Computed values

Task: estimate the GGA-PBEsol result for an Au-for-Nb substitution (Au_{Nb}) in A15 IrNb3 (substitution level 1/24).
Answer: mean density of states in a window of roughly ±0.4 eV centred on EF 0.761 states/eV per atom

Task: estimate the r²SCAN+D3(BJ)-ATM result for CuPtF6 [R-3].
Answer: mean density of states in a window of roughly ±0.4 eV centred on EF 0.345 states/eV per atom, spin polarisation of the electronic states near the Fermi level -99.91 % and largest on-site spin moment 0.792 Bohr magnetons

Q: What does HSE give for tetragonal barium cadmium bismuth fluoride BaCdBiF [P4/nmm]?
A: The V/N is 27.1 A^3/atom.

Task: estimate the r²SCAN+D3(BJ) result for Sb substituting for Te in Ca2TeCl2 [P-3m1] (1 in 6) (remark: doubtful: it relaxed to a cell whose proportions differ from the given one's by over 8%).
Answer: total spin moment ms of the cell 1 Bohr magnetons and largest on-site spin moment 0.452 Bohr magnetons

Q: What does HSE give for a tetragonal rhenium chromium oxide ReCr2O6(100) slab [P42/mnm] (film 4.5 angstroms in thickness) (remark: doubtful: it includes the strain energy of another functional's geometry)?
A: The E_surf is 1.52 J/m2.

Task: estimate the r²SCAN result for a tetragonal intermetallic Ta2WMo(110) slab [P4mm] (film 6.8 angstroms in thickness).
Answer: E_surf 3.07 J/m2

Task: estimate the GGA-PBEsol result for a neutral vacancy on the Rh sublattice (V_{Rh}) in orthorhombic intermetallic CaMg2Rh [Pnma] (vs. pure elements, 32 atoms/cell).
Answer: formation energy 1.50 eV

Q: What does r²SCAN+SOC give for a hexagonal calcium platinum arsenide CaPtAs(11-20) slab [P-6m2] (film 6.3 angstroms in thickness)?
A: The WF is 3.63 eV.

Task: estimate the rVV10 result for a neutral Ni antisite on the Pt site (Ni_{Pt}) in tetragonal platinum palladium nickel silicide PtPdNi2Si2 [P4mm] (24-atom simulation cell).
Answer: mean density of states in a window of roughly ±0.4 eV centred on EF 0.214 states/eV per atom

Q: What does r²SCAN+SOC give for monoclinic YLa5C3Se3 [Cm] (remark: doubtful)?
A: The mh* (harmonic average over directions) is 0.936 m_e.

Q: What does vdW-DF-cx give for hexagonal hafnium(IV) telluride [P63mc] (remark: doubtful)?
A: The mean density of states in a window of roughly ±0.4 eV centred on EF is 0.222 states/eV per atom.

Q: What does HSE give for orthorhombic intermetallic Ba2SrAg [Pnma] (remark: doubtful: it includes the strain energy of another functional's geometry)?
A: The enthalpy of formation is -0.13 eV atom⁻¹.